DFT results

| Crystal | Case | Method | Remark | Result |
|---|---|---|---|---|
| amorphous alumina with a largely disordered Tl3Mg metal gate, with 2 interfacial O atoms per nm² | - | r2SCAN | a learned potential made the glass; this method failed its lab check | Φm,eff 4.247 eV |
| P-4m2 Ga2AsP(112) [zincblende (110)] covered by P-4m2 AlInP2(112) [zincblende (110)], lattice match 2 | - | r²SCAN+rVV10 with dielectric-dependent hybrid r²SCAN band edges | not checked against measurements | valence band lineup (AlInP2 measured from Ga2AsP) -0.47 eV; conduction band lineup (AlInP2 measured from Ga2AsP) 0.05 eV |
| Pm-3m ruthenium aluminide (110)/P-4m2 AlInP2(112) [zincblende (110)] contact | - | r²SCAN+rVV10 with HSE06 band edges | this method failed a lab check: a barrier's change between two metals on one substrate | electron barrier height 0.94 eV; hole barrier height 1.24 eV |
| ZrB12 on 6H-SiC(0001) | - | r²SCAN with HSE06 band edges | this method failed its lab check | electron barrier height 0.38 eV; hole barrier height 2.53 eV |
| Si(001)/CoSi2(001) heterointerface having a half plane of Co atoms, with Sb atoms occupying Si sites | 1.69 × 10¹⁴ atoms per square centimeter | HSE06 | an idealized interface; the same calculation in r2SCAN failed its lab check | n-type SBH 0.80 eV; φB,p 0.36 eV |
| P6/mmm vanadium diboride (10-12) on top of F-43m ScNiBi(110) | - | r²SCAN+rVV10 | this method failed a lab check: work of separation | W_sep 3.17 J m⁻² |
| Te substituting for N at the ZrB2(0001)/GaN(0001) interface | 2.85 × 10¹⁴ atoms per square centimeter | r2SCAN | a lone dopant may differ; an idealized interface; this method failed its lab check on Si and Ge | substitutional impurity energy on the nitrogen site in the bulk region of GaN, referenced to the principal interface site 2.38 eV; E(N site, 6th atomic layer of GaN) − E(main interface site) 2.00 eV; relative energy for N-site substitution in the fourth GaN atomic layer (main interface site = 0) 1.46 eV; substitutional impurity energy on the nitrogen site in the second atomic plane of GaN, referenced to the principal interface site 0.00 eV |
| Pm-3m MgPd(110)/F-43m silicon carbide (110) contact | - | r²SCAN+rVV10 with HSE06 band edges | this method failed a lab check: a barrier's change between two metals on one substrate | electron barrier height 0.22 eV; hole barrier height 2.01 eV |
| P42/mnm germanium dioxide (101) covered by Pnma SrCaSn(001) | - | r²SCAN+rVV10 with HSE06 band edges | - | valence band lineup (SrCaSn measured from GeO2) 3.40 eV; conduction band lineup (SrCaSn measured from GeO2) 0.27 eV |
| amorphous zirconia with a Pb3Ti metal gate | - | r2SCAN | a learned potential made the glass; this method failed a lab check: effective work function on HfO₂ | Φm,eff 3.842 eV |
| P213 PtAl(110) on top of Cmcm Y3Ge4(001) | - | r²SCAN+rVV10 | - | W_sep 2.54 J m⁻²; shortest interatomic distance across the interface 2.43 Å; work function difference (PtAl minus Y3Ge4) 1.95 eV |
| hafnium oxide (111) (baddeleyite type) covered by indium(101) | - | r²SCAN+rVV10 | this method failed a lab check: a work of adhesion's change between two substrates | W_sep 0.57 J m⁻²; interfacial work of adhesion (bounded above by 2γ of the metal) 0.57 J m⁻²; angle of contact 85 deg |
| P21/c Pd7Se2(001) on top of R-3m bismuth(0001) | - | r²SCAN+rVV10 | - | W_sep 1.53 J m⁻²; shortest interatomic distance across the interface 2.70 Å; work function difference (Pd7Se2 minus Bi) 0.85 eV |
| Ni2Si on Si(111), with segregated In | - | r2SCAN | - | interfacial energy 0.64 J m⁻² |
| F-43m zinc telluride (100) covered by P4/nmm lanthanum fluorosulfide (001) | - | r²SCAN+rVV10 with HSE06 band edges | - | valence band lineup (LaSF measured from ZnTe) -2.22 eV; conduction band lineup (LaSF measured from ZnTe) -1.91 eV |
| R-3m yttrium oxyfluoride (0001) on top of C2/c tantalum pentoxide (110) | - | r²SCAN+rVV10 | - | W_sep 0.82 J m⁻²; shortest interatomic distance across the interface 2.10 Å; interfacial dipole energy -0.40 eV |